{"compound": "Zr₃Co₂Au₃", "space_group": "P-62m", "method": "DFT-r2SCAN", "ΔEf [eV per atom]": -0.48}
{"compound": "NdFe2Ge2", "space_group": "I4/mmm", "method": "DFT-r2SCAN", "ΔEf [eV per atom]": -0.46}
{"compound": "La2Ni3ZnP4", "space_group": "P-4m2", "method": "DFT-r2SCAN", "ΔEf [eV per atom]": -0.99}
{"compound": "Ca3NiCu3", "space_group": "C2/m", "method": "DFT-r2SCAN", "ΔEf [eV per atom]": -0.08}
{"compound": "BaZnAm₂S₅", "space_group": "I4/mcm", "method": "DFT-r2SCAN", "ΔEf [eV per atom]": -1.85}
{"compound": "UAsSe4", "space_group": "P2/m", "method": "r2SCAN+rVV10", "ΔEf [eV per atom]": -0.74}
{"compound": "CsRh3S5", "space_group": "C2/m", "method": "DFT-r2SCAN", "ΔEf [eV per atom]": -0.75}
{"compound": "C24H22Mn3N28", "space_group": "C2", "method": "r2SCAN+rVV10", "ΔEf [eV per atom]": 0.08}
{"compound": "Pd₆Ag₂P", "space_group": "Fm-3m", "method": "DFT-r2SCAN", "ΔEf [eV per atom]": -0.27}
{"compound": "HfZrPd₂", "space_group": "P4/mmm", "method": "DFT-r2SCAN", "ΔEf [eV per atom]": -0.58}
{"compound": "Ag2Zn2Sn", "space_group": "P4/mbm", "method": "DFT-r2SCAN", "ΔEf [eV per atom]": 0.10}
{"compound": "LaMg₁₁Ag", "space_group": "C2/m", "method": "DFT-r2SCAN", "ΔEf [eV per atom]": -0.11}
{"compound": "AgZrSnS₄", "space_group": "Imma", "method": "DFT-r2SCAN", "ΔEf [eV per atom]": -0.97}
{"compound": "BaZnIn", "space_group": "C2/m", "method": "DFT-r2SCAN", "ΔEf [eV per atom]": -0.41}
{"compound": "PtIr₂(NH₃)₁₀Cl₁₀", "space_group": "C2/m", "method": "r2SCAN+rVV10", "ΔEf [eV per atom]": -0.63}
{"compound": "CsCdIrBr6", "space_group": "P312", "method": "r2SCAN+rVV10", "ΔEf [eV per atom]": -0.94}
{"compound": "C₁₇H₁₈N₂O₂", "space_group": "P-1", "method": "r2SCAN+rVV10", "ΔEf [eV per atom]": -0.12}
{"compound": "BaLa₂Rh₉", "space_group": "R-3m", "method": "DFT-r2SCAN", "ΔEf [eV per atom]": -0.39}
{"compound": "BaAtF", "space_group": "P4/nmm", "method": "r2SCAN+rVV10", "ΔEf [eV per atom]": -3.09}
{"compound": "InSnSb", "space_group": "Cm", "method": "r2SCAN+rVV10", "ΔEf [eV per atom]": 0.00}
{"compound": "Pd₂P", "space_group": "Fm-3m", "method": "DFT-r2SCAN", "ΔEf [eV per atom]": -0.43}
{"compound": "La₂PdCu₃P₄", "space_group": "P-4m2", "method": "DFT-r2SCAN", "ΔEf [eV per atom]": -0.87}
{"compound": "YScGa₄", "space_group": "Immm", "method": "DFT-r2SCAN", "ΔEf [eV per atom]": -0.66}
{"compound": "HfZrIr₂", "space_group": "Cmcm", "method": "DFT-r2SCAN", "ΔEf [eV per atom]": -0.99}